Calculated properties

ZnGa2S4 (100) grown on HfO2 (010) [Pbca] by r2SCAN+rVV10 => work of separation 0.97 J/m², interface dipole 1.16 eV
K2NaBP2 (C2/m) by r2SCAN+SOC => undoped Seebeck coefficient (900 K) -95 μV/K
Hg0.5Zn0.5S0.25Se0.75/Zn0.75Cd0.25S0.625Te0.375 on ZnSe(001) by HSE06+SOC (remark: the hole barrier from the first layer into the second missed its lab check) => electron barrier from the first layer into the second 1.075 eV
cesium rubidium osmium oxide (Cs2RbOsO4) (C2) by r2SCAN => field gradient Vzz (Os) 47.2 ×10²¹ V/m², field gradient's asymmetry (Os) 0.99
cesium gold protactinium telluride (CsAuPaTe3) (Cmcm) by r2SCAN+rVV10 => field gradient Vzz (Au) -4.53 ×10²¹ V/m², field gradient's asymmetry (Au) 0.18
ZnMn3O10 (P-1) by r2SCAN+U+rVV10 => hole mass (at 7° from b) 46 m_e
potassium iron uranium sulfide (KFeUS3) (Cmcm) by r2SCAN => states at the Fermi level per eV per atom of its element (Fe 3d) 0.71, states at the Fermi level per eV per atom of its element (U 6d) 0.19, states at the Fermi level per eV per atom of its element (U 5f) 0.89, states at the Fermi level per eV per atom of its element (S 3p) 0.047
LiV4OF11 (P1) by r2SCAN+SOC => magnetic anisotropy constant 0.11 MJ/m³, magnetic anisotropy energy 0.034 meV per magnetic atom
Ti6Mn5Ir (Immm) by r2SCAN+SOC => magnetic anisotropy constant 0.055 MJ/m³, magnetic anisotropy energy 0.011 meV per magnetic atom
Fe6NiGa2 intermetallic (Immm) by r2SCAN+SOC => magnetic anisotropy constant 0.036 MJ/m³, magnetic anisotropy energy 0.0035 meV per magnetic atom
alpha-germanium(II) telluride, substitutional Sn impurity at the Te site (SnTe) by DD-RSH-CAM => transition level above valence band (0/-1) 0.00 eV, transition level below conduction band (0/-1) 0.56 eV, transition level above valence band (-1/-2) 0.00 eV, transition level below conduction band (-1/-2) 0.56 eV
SrZr4(AsO4)6 (R-3), n-type conduction by HSE06+SOC => highest power factor over relaxation time (300 K) 7.1 ×10¹⁰ W/(m K² s), highest power factor over relaxation time (600 K) 9.0 ×10¹⁰ W/(m K² s), highest power factor over relaxation time (900 K) 11 ×10¹⁰ W/(m K² s)